bare W(100), one impact of a neutral 15 eV He atom, incident along the normal, on a line that passes 0.19 Å from W 1.5 Å below the top and 0.21 Å from W 4.7 Å below the top, slab at 0 K, at the moment of the greatest force on the projectile; RPBE on r2SCAN geometries (remark: not checked against measurements; one trajectory, not a mean); potential energy V (zero for the slab at rest with the projectile far away): 14.36 eV
clean Pt(111), one impact of a neutral 6.8 eV Xe atom, configuration of maximum force on the projectile, approach at 30° from perpendicular, extrapolated incoming path passing two first-layer Pt atoms at 1.38 and 1.69 Å, target temperature 0 K; PBEsol on r2SCAN geometries (remark: not checked against measurements; one trajectory, not a mean); potential energy V (zero for the slab at rest with the projectile far away): 3.13 eV